Computed values

Calculations on In₃PAs₂ [Pmm2] (+2% biaxial strain in the (001) plane, other dimensions held) with r²SCAN yield a lowest zone-center optical phonon frequency (negative if imaginary) of 44.16 cm^-1. Calculations on K₂TaNbO₆ [Fm-3m] with r²SCAN yield a lowest zone-center optical phonon frequency (negative if imaginary) of -138.1 cm^-1, a mean electronic dielectric constant ε∞ of 5.309, a zero-frequency electronic refractive index (directional average) of 2.304 and an optical birefringence (extraordinary minus ordinary) of 0.000. When KTa0.5Nb0.5O3 (alloy) is measured, the refractive index is 2.275 (film, at 488 nm). Calculations on NaCrSe₂ [R-3m] (+3% shear strain between [0001] and [1-100]) with GGA-PBEsol yield a lowest zone-center optical phonon frequency (negative if imaginary) of 111.3 cm^-1. With EAM (force field), we obtain for ordered W₀.₅Mo₀.₅ [Cmmm] a lowest zone-center optical phonon frequency (negative if imaginary) of 150.4 cm^-1. Calculations on CsCl-type iron monoaluminide (+2.4% biaxial strain in the (001) plane) with MEAM (force field) yield a lowest zone-center optical phonon frequency (negative if imaginary) of 231.4 cm^-1. With GGA-PBE, we obtain for ZnLa₂TiO₆ [R-3] a lowest zone-center optical phonon frequency (negative if imaginary) of -41.67 cm^-1, a mean electronic dielectric constant ε∞ of 5.592, a zero-frequency electronic refractive index (directional average) of 2.365 and an optical birefringence (extraordinary minus ordinary) of -0.087. With GGA-PBEsol, we obtain for wurtzite InAs [P63mc] a lowest zone-center optical phonon frequency (negative if imaginary) of 37.93 cm^-1. With MACE-MPA-0 (machine-learned potential), we obtain for Pb₂ZrSnSe₆ [Cm] a lowest zone-center optical phonon frequency (negative if imaginary) of 24.74 cm^-1. Calculations on Sn₂ZrHfO₆ [R3m] with MACE-MPA-0 (machine-learned potential) yield a lowest zone-center optical phonon frequency (negative if imaginary) of 60.66 cm^-1. With PET-OMat-S (machine-learned potential), we obtain for Ni₂CuIn [Amm2] a lowest zone-center optical phonon frequency (negative if imaginary) of 71.60 cm^-1. Calculations on HgZn₂SeTe₂ [P3m1] with GGA-PBEsol yield a lowest zone-center optical phonon frequency (negative if imaginary) of 26.27 cm^-1. With GGA-PBEsol, we obtain for ordered Ta₀.₅Nb₀.₅P [Imm2] (-3% biaxial strain in the (010) plane) a lowest zone-center optical phonon frequency (negative if imaginary) of 173.4 cm^-1. Calculations on CdZnSeTe [R3m] with GGA-PBE yield a lowest zone-center optical phonon frequency (negative if imaginary) of 39.23 cm^-1. With SevenNet-l3i5 (machine-learned potential), we obtain for Mg2Cd3Hg3O8 [Pm] a lowest zone-center optical phonon frequency (negative if imaginary) of 16.41 cm^-1. Calculations on ScTi₃C₄ [Cmmm] with MACE-MPA-0 (machine-learned potential) yield a lowest zone-center optical phonon frequency (negative if imaginary) of 206.9 cm^-1. Calculations on Cr₂Ni₃Zn [P4/mmm] with MACE-MPA-0 (machine-learned potential) yield a lowest zone-center optical phonon frequency (negative if imaginary) of 58.69 cm^-1.